Calculated properties

We ran transition-state theory on r2SCAN+rVV10 on the reaction O-Ru(C5H5)* + H2 → O-RuH* + CpH (co-reactant's ligand exchange; following O-H* + RuCp2 → O-Ru(C5H5)* + CpH; the grafted Ru is bonded to one O and one OH of the surface) on hydroxylated (101) surface of α-cristobalite SiO2, 4.9 OH nm⁻², all single silanols (1.63 nm² supercell) (remark: this method missed its lab check on barriers; a spin crossing wasn't calculated; the products lie above the transition state) and found that its log10 of the rate constant in s⁻¹ from the adsorbed state at 300 °C is -0.6 and its log10 of the rate constant in s⁻¹ from the adsorbed state at 400 °C is 1.4.

We ran transition-state theory on HSE06-D3(BJ)//r2SCAN+rVV10 on the reaction GeCl2(g) + Cl* → GeCl3* (insertion in a surface bond) at a surface Ge atom next to Ge on Cl-covered Si(001)-2×1 (2.36 nm² cell) (remark: not checked against measurements) and found that its log10 of the rate constant in s⁻¹ from the adsorbed state at 800 °C is 8.6 and its log10 of the rate constant in s⁻¹ from the adsorbed state at 1000 °C is 9.1.

When the reaction Sn (adatom) + Ga (top layer) → Sn (top layer) + Ga (adatom) (an adatom's exchange into the top layer) on adsorbate-free GaSb(110) (1.58 nm² supercell) is calculated with transition-state theory on rev-vdW-DF2//r2SCAN+rVV10 (remark: not checked against measurements), the decadic logarithm of the kinetic constant for passing over the barrier, k in s⁻¹, at 400 °C is 6.4, the decadic logarithm of the kinetic constant for passing over the barrier, k in s⁻¹, at 550 °C is 7.6 and the decadic logarithm of the kinetic constant for passing over the barrier, k in s⁻¹, at 700 °C is 8.4.

We ran transition-state theory on RPBE//r2SCAN+rVV10 on the etch step (*Ge)SiCl3 → *GeCl + SiCl2(g) (SiCl2 leaving; once the site has reacted with 2 Cl2; Ge in place of two of the site's Si neighbours) on Si(100)-(2×1) passivated with one Cl per dimer atom (two per dimer) (1.18 nm² supercell) (remark: r2SCAN+rVV10 missed its lab check on barriers; includes the strain of a crowded layer) and found that its decimal logarithm of the rate constant for surmounting the barrier (s⁻¹) at T = 25 °C is -4.3, its decimal logarithm of the rate constant for surmounting the barrier (s⁻¹) at T = 250 °C is 3.2 and its decimal logarithm of the rate constant for surmounting the barrier (s⁻¹) at T = 600 °C is 7.2.